amorphous InGaZnO4, O atom (bonded to 1 Ga and 2 Zn; 3.48 Å from the defect) at an O vacancy holding one H (charge -1; as H on metal; the missing O was bonded to 1 Ga and 2 Zn; nearest metals Ga at 1.8 Å, Zn at 2.1 Å, In at 2.5 Å, Zn at 3.0 Å and Zn at 3.4 Å) by LAK on r2SCAN geometries (remark: such values missed their lab check; a learned potential made the glass; metals trap two of the electrons, and in HSE06 such forms are almost never as stable as charge +1; includes a lasting rearrangement of the glass) -> ¹⁷O quadrupole coupling constant (C_Q) 4.37 MHz